Calculated properties

formula & space group & system & functional & remark & result \\
\hline
GaAl6P6As & R3m & neutral interstitial F atom (F(i)), 42 atoms per supercell, pure elements as reference & DFT (PBEsol) & - & formation enthalpy -2.13 eV \\
ScSbSe3 & P21/m & - & HSE06+D3 & - & average distance between Se and its 3 nearest neighbours 2.708 Å \\
Na4Br3Cl & Pm-3m & - & DFT (PBEsol) & - & E_mix (ref. NaCl and NaBr, both Fm-3m) 8.267 meV/atom \\
Zr2Pt2AlBi & I-42d & (110) surface, 11.2 Å film & r²SCAN+SOC & doubtful: it includes the strain energy of another functional's geometry & surface energy σ 1.73 J/m2 \\
BaIr2O6 & P-31m & neutral missing O atom (v(O)), 27 atoms per supercell, pure elements as reference & r2SCAN meta-GGA & doubtful & formation enthalpy 2.86 eV \\
CaSb(10-10) slab & P6_3/mmc & 8.2 Å thick film & PET-MAD-S 1.6 (machine-learned potential) & doubtful: the cells may differ in a second way, such as a distortion that only some of them made, so their differences needn't come from the stated change & surface energy σ 0.57 J/m2 \\
Heusler MnFe2Al & Fm-3m & (110) surface, 7.9 Å film & r²SCAN+rVV10 & not the ground state & magnetic moment 1.86 μB/atom \\
Ti4Rh5Al(110) slab & P4/mmm & 6.2 Å thick film & HSE06 hybrid DFT & - & density of states N(E) averaged over approximately E_F ± 0.2 eV 0.607 states/eV per atom \\